Calculated properties

α-MoO3 [Pnma], Cr substitutional on Mo (CrMo) | DD-RSH-CAM | transition level above valence band (-1/-2) 4.54 eV | transition level below conduction band (-1/-2) 0.14 eV
(001) monoclinic Sc5SbSe5 surface [C2/m], terminated by half a layer of Se, with Sc and Se beneath | r2SCAN | work function 3.94 eV
cerussite (PbCO3), O self-interstitial (O_i) | r2SCAN with HSE06 band edges | transition level above valence band (+2/+1) 0.89 eV | transition level below conduction band (+2/+1) 3.74 eV | transition level above valence band (+1/0) 0.90 eV | transition level below conduction band (+1/0) 3.73 eV | transition level above valence band (0/-2) 1.71 eV | transition level below conduction band (0/-2) 2.92 eV
(101) tetragonal Zr4NbGa3 surface [I4/mcm], Zr-terminated, with Ga beneath | r2SCAN | tensile surface stress averaged over directions 1.1 N/m
orthorhombic CaLu2O4 [Pnma], Lu self-interstitial (Lu_i) | HSE06 | transition level above valence band (+3/+1) 4.40 eV | transition level below conduction band (+3/+1) 0.95 eV | transition level above valence band (+1/0) 4.55 eV | transition level below conduction band (+1/0) 0.80 eV
vacancy-ordered double perovskite Rb2PdBr6 [Fm-3m], (110) surface, ending in 2 Br over Rb2PdBr2 | r2SCAN+rVV10 | filled surface states above valence top 0.12 eV | tensile surface stress averaged over directions 0.0 N/m
tetragonal CuAlS2 [P-4m2], Ni substitutional on Cu (NiCu) | r2SCAN with HSE06 band edges | unpaired electrons (charge +1) 2 | unpaired electrons (charge 0) 1 | unpaired electrons (charge -1) 0.00
Ba2BiInS5 [Cmc21], Sn on Bi's site, in the growth that favours it most | r2SCAN+rVV10 with HSE06 band edges (remark: further charges may be stable) | formation energy with Fermi level in mid gap 0.23 eV
(010) monoclinic AgSn2Sb3 surface [Cc], AgSnSb2-terminated, with Sn2Sb2 beneath | r2SCAN+rVV10 | outer atoms move out from slab middle (Ag) -0.56 Å | outer atoms move out from slab middle (Sn) -0.59 Å | outer atoms move out from slab middle (Sb) 0.14 Å
monoclinic K2ZrGe2O7 [C2/c], Zr-on-Ge antisite (ZrGe) | r2SCAN with HSE06 band edges | transition level above valence band (+1/0) 1.33 eV | transition level below conduction band (+1/0) 4.61 eV | transition level above valence band (0/-2) 4.81 eV | transition level below conduction band (0/-2) 1.13 eV
monoclinic PtVTe4 [C2/m] | r2SCAN+rVV10 | magnetisation 0.12 T | spin polarisation at Fermi level 23 %
Cs3Pr2PmS6 [C2/m], Pr on Pm's site, in the growth that favours it most | r2SCAN+rVV10 with HSE06 band edges | formation energy with Fermi level at valence band top (charge +2) 0.14 eV | formation energy with Fermi level at valence band top (charge +1) -0.05 eV | formation energy with Fermi level at valence band top (charge 0) 0.00 eV